Calculated properties

We ran GGA-PBEsol on a neutral N-site vacancy (site 6 of 6) in Ga$_5$AlN$_6$ [Cm] (24-atom host supercell) (remark: doubtful) and found that its total spin magnetic moment of the cell is 0.286 Bohr magnetons and its largest local spin magnetic moment μ$_{spin}$ is 0.039 Bohr magnetons.
When a neutral In-site vacancy in a sheet of BiInSe$_3$ (35-atom host supercell) is calculated with GGA-PBE (remark: doubtful: the moment doesn't fit the electron count, so bands are partly filled on this k-mesh), the total spin magnetic moment of the cell is 2.509 Bohr magnetons and the largest local spin magnetic moment μ$_{spin}$ is 0.517 Bohr magnetons.
We ran GGA-PBEsol on Sb substituting for Se in defect chalcopyrite HgGa2Se4 [I-4] (1 in 20) and found that its total spin magnetic moment of the cell is 1 Bohr magnetons and its largest local spin magnetic moment μ$_{spin}$ is 0.189 Bohr magnetons.
We ran WC on a neutral Zn-site vacancy in Mg$_3$ZnO$_4$ [Pm$\bar{3}$m] (32-atom host supercell) (remark: doubtful: the moment doesn't fit the electron count, so bands are partly filled on this k-mesh) and found that its total spin magnetic moment of the cell is 1.817 Bohr magnetons and its largest local spin magnetic moment μ$_{spin}$ is 0.118 Bohr magnetons.
When Ga substituting for Ge in Mg2TiGeO6 [R3] (1 in 4) is calculated with GGA-PBE, the total spin magnetic moment of the cell is 0.932 Bohr magnetons and the largest local spin magnetic moment μ$_{spin}$ is 0.082 Bohr magnetons.
We ran PBE+D3(BJ) on In at the Mo position (next to 3 Se and 3 Te) in Mo$_2$Se$_3$Te [P3m1] (substituted fraction x = 1/8) (remark: doubtful) and found that its total spin magnetic moment of the cell is 0.352 Bohr magnetons and its largest local spin magnetic moment μ$_{spin}$ is 0.069 Bohr magnetons.
We ran LAK on In at the Pb position in galena (PbS) (substituted fraction x = 1/16) (remark: doubtful) and found that its total spin magnetic moment of the cell is 0.500 Bohr magnetons and its largest local spin magnetic moment μ$_{spin}$ is 0.155 Bohr magnetons.
When Hg at the Al position in DyAl$_2$ [Fd$\bar{3}$m] (Hg doping level: 25%) is calculated with GGA-PBE, the total spin magnetic moment of the cell is 9.526 Bohr magnetons and the largest local spin magnetic moment μ$_{spin}$ is 4.575 Bohr magnetons.
When Ge substituting for P (site 1 of 3) in Al4P3Sb [R3m] (1 in 12) is calculated with GGA-PBEsol (remark: doubtful: the moment doesn't fit the electron count, so bands are partly filled on this k-mesh), the total spin magnetic moment of the cell is 0.553 Bohr magnetons and the largest local spin magnetic moment μ$_{spin}$ is 0.052 Bohr magnetons.
When a neutral K-site vacancy in KAlF$_4$ [P4/mbm] (24-atom host supercell) is calculated with PBE+D3, the total spin magnetic moment of the cell is 1.002 Bohr magnetons and the largest local spin magnetic moment μ$_{spin}$ is 0.078 Bohr magnetons.
When Ti substituting for La in LaGaO3 [Imma] (1 in 6) is calculated with GGA-PBEsol, the total spin magnetic moment of the cell is 1 Bohr magnetons and the largest local spin magnetic moment μ$_{spin}$ is 0.665 Bohr magnetons.
When the point defect Hᵢ[0] in monoclinic NiPO₃ [C2/m] (30-atom supercell) is calculated with LDA (remark: not the ground state), the total spin magnetic moment of the cell is 11 Bohr magnetons and the largest local spin magnetic moment μ$_{spin}$ is 1.470 Bohr magnetons.
When a neutral In vacancy (site 2 of 2) in In2AlN3 [P3m1] (24-atom cell) is calculated with GGA-PBE, the total spin magnetic moment of the cell is 3 Bohr magnetons and the largest local spin magnetic moment μ$_{spin}$ is 0.271 Bohr magnetons.
We ran GGA-PBE on Br substituting for O in MnIn2O4 [I41/amd] (1 in 16) (remark: doubtful) and found that its total spin magnetic moment of the cell is 0.037 Bohr magnetons and its largest local spin magnetic moment μ$_{spin}$ is 4.042 Bohr magnetons.
We ran GGA-PBE on S at the I position in tetragonal scheelite KO$_4$I (substituted fraction x = 1/4) and found that its total spin magnetic moment of the cell is 1 Bohr magnetons and its largest local spin magnetic moment μ$_{spin}$ is 0.154 Bohr magnetons.
When a neutral N-site vacancy (next to 1 Ge and 2 Si) in GeSi$_5$N$_8$ [I$\bar{4}$] (28-atom host supercell) is calculated with LDA, the total spin magnetic moment of the cell is 1 Bohr magnetons and the largest local spin magnetic moment μ$_{spin}$ is 0.384 Bohr magnetons.
We ran GGA-PBEsol on F at the O position (next to 2 Hf and 1 Ti) in HfTiO$_4$ [P2$_1$2$_1$2] (F doping level: 6.25%) and found that its total spin magnetic moment of the cell is 1 Bohr magnetons and its largest local spin magnetic moment μ$_{spin}$ is 0.224 Bohr magnetons.
We ran LDA on Bi at the Ge position in GeSiO$_4$ [I4$_1$md] (substituted fraction x = 1/6) (remark: doubtful) and found that its total spin magnetic moment of the cell is 0.232 Bohr magnetons and its largest local spin magnetic moment μ$_{spin}$ is 0.063 Bohr magnetons.
When N at the O position in ReO3-type WO$_3$ (substituted fraction x = 1/24) is calculated with GGA-PBE, the total spin magnetic moment of the cell is 1 Bohr magnetons and the largest local spin magnetic moment μ$_{spin}$ is 0.434 Bohr magnetons.
We ran GGA-PBE on a neutral Sn-site vacancy in vacancy-ordered double perovskite Cs$_2$SnBr$_6$ (36-atom host supercell) (remark: doubtful: the run may have ended in a false, metastable or unconverged electronic or spin state) and found that its total spin magnetic moment of the cell is 4 Bohr magnetons and its largest local spin magnetic moment μ$_{spin}$ is 0.790 Bohr magnetons.
We ran mBJ on a neutral Si-site vacancy (site 8 of 9) in SnSi$_9$ [Cm] (30-atom host supercell) (remark: doubtful: the moment doesn't fit the electron count, so bands are partly filled on this k-mesh) and found that its total spin magnetic moment of the cell is 0.666 Bohr magnetons and its largest local spin magnetic moment μ$_{spin}$ is 0.181 Bohr magnetons.
When a neutral Ga-site vacancy in GaAlO$_3$ [R32] (40-atom host supercell) is calculated with GGA-PBE, the total spin magnetic moment of the cell is 3 Bohr magnetons and the largest local spin magnetic moment μ$_{spin}$ is 0.407 Bohr magnetons.
We ran GGA-PBEsol on Mo at the Ta position in Li$_2$TaNbO$_6$ [R3] (substituted fraction x = 1/4) (remark: doubtful) and found that its total spin magnetic moment of the cell is 0.333 Bohr magnetons and its largest local spin magnetic moment μ$_{spin}$ is 0.129 Bohr magnetons.
We ran HSE on W substituting for Ta (site 2 of 2) in NaLiTa2O6 [R3] (1 in 8) (remark: doubtful) and found that its total spin magnetic moment of the cell is 0.500 Bohr magnetons and its largest local spin magnetic moment μ$_{spin}$ is 0.257 Bohr magnetons.
We ran GGA-PBEsol on N at the O position (site 4 of 4) in HfZrO$_4$ [Pc] (substituted fraction x = 1/16) and found that its total spin magnetic moment of the cell is 1 Bohr magnetons and its largest local spin magnetic moment μ$_{spin}$ is 0.477 Bohr magnetons.
We ran LDA on Si at the P position (site 1 of 2) in Al$_5$P$_2$As$_2$Sb [Imm2] (substituted fraction x = 1/6) (remark: doubtful) and found that its total spin magnetic moment of the cell is 0.437 Bohr magnetons and its largest local spin magnetic moment μ$_{spin}$ is 0.099 Bohr magnetons.
We ran GGA-PBEsol on a neutral Al-site vacancy (site 5 of 6) in Al$_6$P$_5$As [P3m1] (36-atom host supercell) (remark: doubtful: the moment doesn't fit the electron count, so bands are partly filled on this k-mesh) and found that its total spin magnetic moment of the cell is 1.497 Bohr magnetons and its largest local spin magnetic moment μ$_{spin}$ is 0.141 Bohr magnetons.
We ran GGA-PBEsol on a neutral N interstitial in InAlN2 [P3m1] (36-atom cell) and found that its total spin magnetic moment of the cell is 1.029 Bohr magnetons and its largest local spin magnetic moment μ$_{spin}$ is 0.368 Bohr magnetons.
When Sb substituting for Se (site 1 of 2) in Al2Se2ClBr [Pmm2] (under -1.2% of biaxial strain in the (001) plane (on the ordered crystal's own axes), 12.5% Sb) is calculated with LDA (remark: doubtful), the total spin magnetic moment of the cell is 0.000 Bohr magnetons and the largest local spin magnetic moment μ$_{spin}$ is 0.000 Bohr magnetons.
We ran HSE03 on a neutral As-site vacancy (site 3 of 3) in Al$_6$PAs$_3$Sb$_2$ [Cm] (36-atom host supercell) (remark: doubtful) and found that its total spin magnetic moment of the cell is 0.000 Bohr magnetons and its largest local spin magnetic moment μ$_{spin}$ is 0.000 Bohr magnetons.
When vanadium at the Ti position in ZrTiO$_4$ [Pmma] (substituted fraction x = 1/8) is calculated with r²SCAN, the total spin magnetic moment of the cell is 1 Bohr magnetons and the largest local spin magnetic moment μ$_{spin}$ is 0.781 Bohr magnetons.
When a neutral As vacancy in K2GeAs2 [Ibam] (30-atom cell) is calculated with revPBE+D3(BJ), the total spin magnetic moment of the cell is 1.001 Bohr magnetons and the largest local spin magnetic moment μ$_{spin}$ is 0.115 Bohr magnetons.